compound; space group; case; theory; remark; result; lab value
SnGeSe₄; C2/c, monoclinic; atomically thin sheet, 2L; r2SCAN meta-GGA; -; E_vac − E_VBM 6.10 eV; -
BaIrGeO₆ (112̄0); P312, trigonal; 10.2 Å thick; DFT (PBEsol); "not the ground state; doubtful: the cell isn't fully relaxed"; electron work function 5.75 eV; -
V3C; -; (100) film, about 8 Å thick, with Nb for the outermost V; HSE06 hybrid DFT; -; average DOS within approximately ±0.2 eV of the Fermi level 0.442 states/eV per atom; -
InGaO₃; P6₁, hexagonal; -; TASK; -; "threshold energy for strong absorption (10 per micrometer) 4.796 eV; optical reflectance for 589 nm light 6.303 %; index of refraction at 589 nm 1.671; extinction coefficient k at 589 nm 0.000; index of refraction at 193 nm 1.772; extinction coefficient k at 193 nm 0.422"; -
InAl4N2P3; R3m; (11-20) surface, 3.6 Å film; r2SCAN meta-GGA; -; E_vac − E_VBM 5.74 eV; -
TaS₂H; R3m, rhombohedral; Hᵢ⁰ defect, 28-atom host supercell, chemical potentials taken from the elemental phases; r²SCAN+D3(BJ); -; formation enthalpy 2.05 eV; -
Mo₂STe₃; Pmn2₁, orthorhombic; -; rVV10; -; bulk modulus B0 42 GPa; -
Ag2SnSe3; Imm2; (010) surface, 18.9 Å film; r2SCAN meta-GGA; -; γ_surf 0.21 J/m^2; -
SiSSe; P21/c; sheet, 2 layers; HISS; -; computed VBM–CBM gap 4.37 eV; -
MgY₂CoC; P4/mmm, tetragonal; -; HSE06 hybrid DFT; -; average DOS within approximately ±0.4 eV of the Fermi level 0.435 states/eV per atom; -
Co3NiAs3S5; R3; -; r²SCAN+rVV10; -; average DOS within approximately ±0.4 eV of the Fermi level 0.538 states/eV per atom; -
Ag₇Au₂; C2/m, monoclinic; -; HISS; -; cell volume per atom 17.6 Å³ per atom; -
TaCo₃ (100); I4/mmm, tetragonal; 7.2 Å thick; HISS; -; "average DOS within approximately ±0.2 eV of the Fermi level 0.209 states/eV per atom; electron spin polarization in an energy window around EF -6.21 %; maximum local spin moment 1.900 μB"; -
Co₄InSe₈; I4̄m2, tetragonal; P_Se defect (3-fold site), 1/16 substitution; HSE06 hybrid DFT; -; substitution energy 0.41 eV; -
HgS; P4₂/mnm, tetragonal; -; DFT (PBEsol); -; heat of formation -0.17 eV per atom; HgS (cinnabar, P3121): formation enthalpy -13.9 kcal/mol (red form)
SiCl₂; Pnma, orthorhombic; -; r²SCAN+D3(BJ); -; "unit cell dimension a 6.539 Å; lattice constant b 3.958 Å; lattice parameter c 12.76 Å"; -
YIr₂GaSi (100); P4/nmm, tetragonal; 4.1 Å thick; HSE06 hybrid DFT; doubtful; average DOS within approximately ±0.2 eV of the Fermi level 0.256 states/eV per atom; -
NaScBi₂O₆; R3, rhombohedral; -; HSE06 hybrid DFT; -; "computed largest gap near EF 2.157 eV; computed ε(lowest unoccupied) − ε(highest occupied) 1.761 eV"; -
Sr₃CaSn₄O₁₂; Pm, monoclinic; -; r2SCAN meta-GGA; -; "unit cell dimension a 5.668 Å; lattice constant b 8.043 Å; lattice parameter c 5.724 Å"; -
IrRhNi₂; P4mm, tetragonal; Al_Ni defect (next to 4 Ir and 8 Ni), 1/16 substitution; DFT (PBEsol); -; substitution energy -1.67 eV; -
NbMoSe₄; R3m, rhombohedral; Nbᵢ⁰ defect, supercell of 24 atoms; DFT-LDA; doubtful: the average over energy may be far from the value at the Fermi level itself, and can even change the other way; average DOS within approximately ±0.4 eV of the Fermi level 0.444 states/eV per atom; -
NbRh; Pmma, orthorhombic; Ag_Rh defect (site 1 of 2), 1/12 substitution; r2SCAN meta-GGA; -; substitution energy 1.77 eV; -
Ta₄AuSiC₂; P6̄m2, hexagonal; V_Au⁰ defect, 32-atom host supercell, chemical potentials taken from the elemental phases; PET-MAD-S 1.6 (machine-learned potential); -; formation enthalpy 2.27 eV; -
Au₈Al (101); I4/mmm, tetragonal; 10.8 Å thick; HSEsol; -; electron work function 5.08 eV; -
Si₈CGe₇; Cm, monoclinic; Oᵢ⁰ defect, supercell of 32 atoms; HSE12s; -; average DOS within approximately ±0.4 eV of the Fermi level 0.066 states/eV per atom; -
Cs₂PtF₆ (112̄0); P3̄m1, trigonal; 9.3 Å thick; HSEsol; -; computed minimum direct band gap 4.367 eV; -
V2CdBr6; C2/m; sheet, 1 layer; HSE12; not the ground state; computed VBM–CBM gap 4.11 eV; -
Gd₂Ni₈SiGe; Immm, orthorhombic; -; r2SCAN meta-GGA; -; bulk modulus B0 162 GPa; -
Pb₂SeTe (010); Pmn2₁, orthorhombic; 12.6 Å thick; r2SCAN meta-GGA; doubtful: the cell's symmetry or starting geometry may have kept it from a lower structure; E_vac − E_VBM 4.59 eV; -
Rh₃Pt (110); P4/mmm, tetragonal; 5.7 Å thick; DFT (PBEsol); -; γ_surf 2.58 J/m^2; -
Mn₂TiS₄ (010); Cm, monoclinic; 4.8 Å thick; r2SCAN meta-GGA; doubtful; γ_surf 0.64 J/m^2; -
HfTi₂Si₃; C2, monoclinic; -; DFT (PBEsol); -; "average DOS within approximately ±0.4 eV of the Fermi level 0.413 states/eV per atom; G_Hill 97.61 GPa; E_VRH 242.2 GPa; highest zone-center phonon frequency of the computed cell 468.2 cm⁻¹; excess enthalpy over a mechanical mixture of Cmcm TiSi and Cmcm HfSi 22.20 meV atom⁻¹; ν_VRH 0.241"; -